Calculated properties

crystal; symmetry; case; functional; remark; result; measured
Pr3Pt4; R-3; -; r²SCAN; -; incompressibility 106 GPa; -
SrMg₉Al₃; C2/m; -; GGA-PBEsol; -; mean atomic volume 22.4 Å³ per atom; -
Nd₃Rh₃Si; C2/m; -; r²SCAN; 4f moments left out; net magnetic moment μ 0.00 μB/atom; -
Ga₄Sb₃P; P4̄3m; -; r2SCAN+rVV10; -; highest principal lattice thermal conductivity (LTC) at 300 K from an r2SCAN phonon BTE calculation 22.63 W/m·K; -
Tm(SeO3)F; P21/c; -; r2SCAN+rVV10; 4f moments left out; net magnetic moment μ 0.00 μB/atom; -
C15 HfCo2; Fd-3m; -; r2SCAN, with independent particles; -; "imaginary refractive index k of the film at 365 nm 3.38; film RI at 365 nm 2.27"; -
Th₂Se₃; Pnma; -; r²SCAN; -; formation energy -1.96 eV atom⁻¹; formation enthalpy = -936 kJ/mol (298 K, static bomb calorimetry)
KLa2NbO6; P21/c; -; HSE; -; theoretical VBM–CBM gap 5.25 eV; -
CuZn₂GaTe₄; I4̄2m; -; DD-RSH-CAM with spin-orbit coupling; -; theoretical DD-RSH-CAM direct–fundamental gap difference Eg,dir − Eg 0.02 eV; -
Bi₂FeGaO₆; P1; temperature: 300, mass of: Bi, mass: 70.0; Boltzmann equation in r2SCAN+U, with Bi's mass set to 70; without scattering by spins; "directionally averaged κL at 300 K from the r2SCAN+U phonon BTE with one element's mass altered 2.49 W/m·K; lattice thermal conductivity along the most conductive direction at 300 K from the Boltzmann transport equation (r2SCAN+U, atomic mass of one element changed) 3.48 W/m·K; smallest principal value of the lattice thermal conductivity tensor at 300 K from the Boltzmann transport equation with r²SCAN+U and a modified mass for one element 1.51 W/m·K; ratio of κph in the most conductive direction to that in the least conductive at 300 K with one element assigned a different mass (BTE, r2SCAN with Hubbard U) 2.31; average isotopically pure lattice thermal conductivity at 300 K (BTE, r2SCAN+U, atomic mass of one element modified) 2.49 W/m·K; r²SCAN+U phonon BTE thermal conductivity in the a direction at 300 K with a modified mass for one atomic species 2.39 W/m·K"; -
CaF2; Pnma; -; r²SCAN; -; highest principal lattice thermal conductivity (LTC) at 300 K from an r2SCAN phonon BTE calculation 2.92 W/m·K; -
NaCl-type SnAs; -; (1 0 0) face; r²SCAN; -; work function Φ 4.28 eV; -
Y₃ZnS₂; Immm; -; r²SCAN; -; net magnetic moment μ 0.00 μB/atom; -
Sr₃Bi₂Nb₃O₁₄; P1̄; -; r²SCAN; -; "mass density 5.70 g/cm^3; energy relative to the most stable decomposition products 98 meV atom⁻¹; E_coh per atom 5.74 eV atom⁻¹"; -
MgPdF6; R-3; temperature: 300, mass of: Pd, mass: 24.3; Boltzmann equation in r2SCAN, with Pd's mass set to 24.3; -; "share of κ_lat due to interband phonon tunnelling at 300 K (r2SCAN, Boltzmann equation, mass substitution on one element) 3.90 %; r2SCAN BTE 4ph share of heat-carrying phonon scattering at T = 300 K with mass substitution on one element 8.7 %; phonon MFP at 50% κL accumulation at 300 K from the r2SCAN BTE with the atomic mass of one element modified 33.9 nm; lattice thermal conductivity along the a axis at 300 K from the Boltzmann transport equation in r2SCAN with the atomic mass of one element changed 8.10 W/m·K; κL along b at 300 K (r2SCAN, phonon BTE, modified mass for one element) 8.10 W/m·K; lattice thermal conductivity along the c axis at 300 K (BTE, r2SCAN, one element's mass modified) 12.02 W/m·K"; -
Zr4AlGe7; I-4m2; (116) surface; r²SCAN; -; work function Φ 4.17 eV; -
Cs₂CdSnO₄; I4̄; -; r²SCAN; -; mean atomic volume 21.2 Å³ per atom; -
pyrochlore Tb₂Sn₂O₇; -; -; r2SCANh; -; static εr 17.7; -
SrCu₂Si₂; I4/mmm; -; r²SCAN; -; net magnetic moment μ 0.00 μB/atom; -
Mg₂Co₃O₈; C2/m; -; r²SCAN; the magnetic order is undecided; net magnetic moment μ 0.23 μB/atom; -
Mn₈Rh; I4/mmm; -; r²SCAN; -; incompressibility 89 GPa; -
LiBC₄N₄; P4̄3m; -; HSE; -; theoretical VBM–CBM gap 8.03 eV; -
Ca₄Te₃S; P4/mmm; -; r2SCAN+rVV10; -; incompressibility 45 GPa; -
Mg₃Zr₅; R3̄m; spin polarisation off; r²SCAN; -; theoretical VBM–CBM gap 0.00 eV; -